With r²SCAN, we obtain for Mg2Hg2IO6 (space group C2/m) a shortest I–O bond length of 1.89 Å, a shortest Mg–O bond length of 2.10 Å and a smallest mercury–mercury separation d_min of 2.66 Å.
Calculations on monoclinic CuScTe2 (space group P2/m, #10) with r2SCAN+rVV10 yield a shortest Cu–Te bond length of 2.56 Å and a shortest Sc–Te bond length of 2.87 Å.
Calculations on monoclinic K2Li2NpO4 (space group C2/m, #12) with r²SCAN yield a shortest Li–O bond length of 1.93 Å, a shortest Np–O bond length of 2.22 Å and a shortest K–O bond length of 2.82 Å.
With r2SCAN+rVV10, we obtain for BaPtBiAs (space group Cmcm) a shortest Pt–As bond length of 2.56 Å, a shortest Pt–Bi bond length of 2.83 Å and a shortest Ba–Pt bond length of 3.39 Å.
Calculations on tetragonal BaGaAl (space group P4/nmm, #129) with r²SCAN yield a shortest Ga–Al bond length of 2.73 Å and a shortest Ba–Ga bond length of 3.36 Å.
Calculations on RbBa2Cr2Cl11 (space group I4/mmm) with r2SCAN+U+rVV10 yield a shortest Cr–Cl bond length of 2.32 Å, a shortest Ba–Cl bond length of 3.30 Å and a shortest Rb–Cl bond length of 3.50 Å.
With r2SCAN+rVV10, we obtain for monoclinic Cs2RbAs2 (space group C2/c, #15) a smallest arsenic–arsenic separation d_min of 2.39 Å, a shortest Rb–As bond length of 3.57 Å and a shortest Cs–As bond length of 3.65 Å.
With r²SCAN, we obtain for hexagonal CaYPd4Sn2 (space group P-6m2, #187) a shortest Pd–Sn bond length of 2.72 Å, a shortest Y–Pd bond length of 2.92 Å and a shortest Ca–Pd bond length of 3.04 Å.
With r2SCAN+U, we obtain for monoclinic NiCo3O8 (space group C2/m, #12) a shortest Co–O bond length of 1.85 Å and a shortest Ni–O bond length of 1.86 Å.
With r²SCAN, we obtain for Zn11Ga17Al (space group Cm) a smallest gallium–gallium separation d_min of 2.55 Å, a shortest Zn–Ga bond length of 2.59 Å, a smallest zinc–zinc separation d_min of 2.63 Å and a shortest Ga–Al bond length of 2.64 Å.
Calculations on Zr3CBi (space group Cmcm) with r²SCAN yield a shortest Zr–C bond length of 2.33 Å and a shortest Zr–Bi bond length of 3.01 Å.
Calculations on triclinic CsPuRuO6 (space group P-1, #2) with r²SCAN yield a shortest Ru–O bond length of 1.87 Å, a shortest Pu–O bond length of 1.95 Å and a shortest Cs–O bond length of 3.25 Å.
With r²SCAN, we obtain for MnCoAs2 (space group Pnnm) a shortest Co–As bond length of 2.46 Å and a shortest Mn–As bond length of 2.48 Å.
With r²SCAN, we obtain for orthorhombic SRO (SrRuO3) (space group Cmcm, #63) a shortest Ru–O bond length of 1.95 Å and a shortest Sr–O bond length of 2.54 Å.
With r2SCAN+rVV10, we obtain for trigonal MgPuI6 (space group P-31m, #162) a shortest Mg–I bond length of 2.92 Å and a shortest Pu–I bond length of 3.00 Å.
Calculations on monoclinic CsSrVI6 (space group C2, #5) with r2SCAN+U+rVV10 yield a shortest V–I bond length of 2.79 Å, a shortest Sr–I bond length of 3.25 Å and a shortest Cs–I bond length of 3.74 Å.
Calculations on cubic Ca12MgCu6 (space group Im-3, #204) with r²SCAN yield a smallest copper–copper separation d_min of 2.37 Å, a shortest Ca–Cu bond length of 2.92 Å and a shortest Ca–Mg bond length of 3.71 Å.
With r²SCAN, we obtain for hexagonal Cs2TeF6 (space group P63mc, #186) a shortest Te–F bond length of 1.98 Å and a shortest Cs–F bond length of 3.01 Å.
With r²SCAN, we obtain for tetragonal Co2MnSi (space group P4/mmm, #123) a shortest Co–Mn bond length of 2.42 Å and a shortest Co–Si bond length of 2.42 Å.
With r²SCAN, we obtain for cubic Sc2Ir6B (space group Fm-3m, #225) a shortest Ir–B bond length of 2.07 Å and a shortest Sc–Ir bond length of 2.83 Å.
With r²SCAN, we obtain for tetragonal La2Pd4SnSb3 (space group P-4m2, #115) a shortest Pd–Sb bond length of 2.60 Å, a shortest Pd–Sn bond length of 2.69 Å and a shortest La–Pd bond length of 3.46 Å.
Calculations on monoclinic La4ZnSe2S (space group P2/m, #10) with r2SCAN+rVV10 yield a shortest La–S bond length of 2.98 Å, a shortest La–Zn bond length of 3.02 Å and a shortest La–Se bond length of 3.04 Å.
Calculations on monoclinic Rb2YPuTe4 (space group P2/m, #10) with r2SCAN+rVV10 yield a shortest Y–Te bond length of 3.10 Å, a shortest Pu–Te bond length of 3.15 Å and a shortest Rb–Te bond length of 3.60 Å.
Calculations on orthorhombic CeY2S5 (space group Cmcm, #63) with r2SCAN+rVV10 yield a shortest Ce–S bond length of 2.62 Å and a shortest Y–S bond length of 2.65 Å.